Calculated properties

## free-standing ZrO₂ slab (parent phase: polar orthorhombic Pca21, orientation: (010), cation layers: 6), Ps ∥ c, 2×1 supercell, clean faces, 1 Ti-for-Zr substitution(s) per 54 Å², located in the surface cation layer
PBEsol on r²SCAN+rVV10 geometries results
remark: not checked against measurements
dissolution energy of rutile TiO₂ with displaced host cations forming monoclinic ZrO₂: -0.507 eV per Ti
doping-induced change in the vacuum level difference (dopant-side surface minus opposite surface): -0.12 eV